Calculated properties

According to r2SCAN+rVV10, Pd3SnTe (Pmmn) has an unscreened free-carrier plasma energy ħω_p of 4.54 eV, a minimum unscreened ħω_p over polarizations of 2.01 eV, a lowest plasmon frequency of 16.01 eV, a localised surface plasmon Q factor (−ε1/ε2) for 633 nm light of 0.59, a solar absorptivity of the opaque material of 36 % and a visible light transmittance of a 10 nm film of 30 %. According to r2SCAN+rVV10, Ba4AuSb2 (R-3m) has an unscreened free-carrier plasma energy ħω_p of 1.83 eV, a minimum unscreened ħω_p over polarizations of 1.77 eV, a lowest plasmon frequency of 9.20 eV, a solar absorptivity of the opaque material of 66 %, a visible light transmittance of a 10 nm film of 38 % and a hyperbolic window width of 0.00 eV. According to DFT (r2SCAN), YPt10Bi (Pmmm) has an unscreened free-carrier plasma energy ħω_p of 4.51 eV, a minimum unscreened ħω_p over polarizations of 4.06 eV, a localised surface plasmon Q factor (−ε1/ε2) for 633 nm light of 0.29, a solar absorptivity of the opaque material of 33 %, a visible light transmittance of a 10 nm film of 19 % and a hyperbolic window width of 0.00 eV. According to DFT (r2SCAN), cubic Laves phase uranium dialuminide has an unscreened free-carrier plasma energy ħω_p of 3.80 eV, a lowest plasmon frequency of 14.95 eV, a localised surface plasmon Q factor (−ε1/ε2) for 633 nm light of 0.14, a solar absorptivity of the opaque material of 36 %, a visible light transmittance of a 10 nm film of 17 % and an average interband contribution to Im(ε) in the 800–2500 nm range of 53. At the DFT (r2SCAN) level, HfTa5Mo4 (P4/mmm) shows an unscreened free-carrier plasma energy ħω_p of 5.73 eV, a minimum unscreened ħω_p over polarizations of 3.96 eV, a lowest plasmon frequency of 14.52 eV, a solar absorptivity of the opaque material of 35 %, a visible light transmittance of a 10 nm film of 23 % and a hyperbolic window width of 0.00 eV. At the DFT (r2SCAN) level, Ca3AuIn3Si2 (P-62m) shows an unscreened free-carrier plasma energy ħω_p of 2.59 eV, a minimum unscreened ħω_p over polarizations of 2.54 eV, a lowest plasmon frequency of 12.45 eV, a solar absorptivity of the opaque material of 44 %, a visible light transmittance of a 10 nm film of 14 % and a hyperbolic window width of 0.00 eV. According to DFT (r2SCAN), Ag2AuAl (I4/mmm) has an unscreened free-carrier plasma energy ħω_p of 7.44 eV, a minimum unscreened ħω_p over polarizations of 6.12 eV, a localised surface plasmon Q factor (−ε1/ε2) for 633 nm light of 1.0, a solar absorptivity of the opaque material of 22 %, a visible light transmittance of a 10 nm film of 26 % and a hyperbolic window width of 0.00 eV. At the DFT (r2SCAN) level, Sr2Pd3AgSn4 (P-4m2) shows an unscreened free-carrier plasma energy ħω_p of 4.92 eV, a minimum unscreened ħω_p over polarizations of 3.62 eV, a lowest plasmon frequency of 11.62 eV, a localised surface plasmon Q factor (−ε1/ε2) for 633 nm light of 1.2, a solar absorptivity of the opaque material of 33 % and a visible light transmittance of a 10 nm film of 46 %.